Calculated properties

Q: What does harmonic transition-state theory on optB88-vdW//rev-vdW-DF2 give for the reaction Mo(PhMe)2* → Mo(PhMe)* + PhMe* on Mo(110) precovered with 1.1 PhMe per nm² (1.75 nm² cell) (remark: the same calculation in rev-vdW-DF2 missed its lab check on clean surfaces' barriers; the barrier may be far too high, as the path may not begin at the reactant's lowest pose; the path may rise further; any barrier to entering the layer is left out; only an estimate, as no saddle converged; may be too fast, as any rise to the separated fragments isn't counted)?
A: The log10 of the reaction probability per collision from the gas (300 °C, if the layer doesn't block it) is 0.0.

Task: estimate the harmonic transition-state theory on r2SCAN+rVV10//rev-vdW-DF2 result for the reaction RuF5* → RuF4* + F* on Ru(0001) precovered with 11.8 F per nm² (1.02 nm² cell) (remark: the same calculation in rev-vdW-DF2 missed its lab check on clean surfaces' barriers; the barrier may be too high, as the path starts above the reactants' lowest state; may be too fast, as any rise to the separated fragments isn't counted).
Answer: log10 of the reaction probability per collision from the gas (300 °C, if the layer doesn't block it) -5.2